Calculated properties

With HISS, we obtain for SnSeTe [P-3m1, #164] ((0001) plane strained biaxially by +3%) (remark: doubtful) a density of states within about 0.2 eV of the Fermi level of 0.436 states/eV per atom.

With HSE, we obtain for ScZn2NiB [P4/mmm, #123] a density of states within about 0.2 eV of the Fermi level of 0.262 states/eV per atom.

With DFT-LDA, we obtain for Zr2TaN3 [Immm, #71] (using the Zr2VN3 cell parameters) a density of states within about 0.2 eV of the Fermi level of 0.346 states/eV per atom.

Calculations on Mn2CoSn [F-43m] with PBEsol+SOC yield a density of states within about 0.2 eV of the Fermi level of 1.325 states/eV per atom, a largest spin moment on one atom of 3.246 μB and a largest orbital moment on one atom, in size of 0.070 μB.

With MVS, we obtain for AuGeAs2 [C2/m, #12] ((010) plane strained biaxially by +0.75%) a density of states within about 0.2 eV of the Fermi level of 0.301 states/eV per atom and a mean Fermi velocity of 9.321 10⁵ m/s.

Calculations on NbW2 [C2/m, #12] with TPSS yield a density of states within about 0.2 eV of the Fermi level of 0.457 states/eV per atom.

Calculations on Ba2AgAu4Sb3 [P-4m2] with rSCAN yield a density of states within about 0.2 eV of the Fermi level of 0.277 states/eV per atom.

Calculations on Li2AuAs [P63/mmc, #194] with HSEsol yield a density of states within about 0.2 eV of the Fermi level of 0.065 states/eV per atom.

Calculations on bct indium metal (uniaxial [110] strain of +1.6%) with HSE yield a density of states within about 0.2 eV of the Fermi level of 0.370 states/eV per atom and a mean Fermi velocity of 18.02 10⁵ m/s.

With MS2, we obtain for LaPdZnGe2 [I-4m2] (+2% biaxial strain in the (110) plane, other dimensions held) a density of states within about 0.2 eV of the Fermi level of 0.257 states/eV per atom.

Calculations on ZrInSn2 [P4/mmm, #123] with optB88-vdW yield a density of states within about 0.2 eV of the Fermi level of 0.724 states/eV per atom and a mean Fermi velocity of 5.338 10⁵ m/s.

With HISS, we obtain for CaPdCu4 [F-43m, #216] a density of states within about 0.2 eV of the Fermi level of 0.220 states/eV per atom, a shear modulus (Hill average) of 39.05 GPa, a Young's modulus (Hill average) of 102.8 GPa, an elastic constant C11 of 140.5 GPa, an elastic constant C12 of 69.11 GPa and an elastic constant C44 of 41.46 GPa.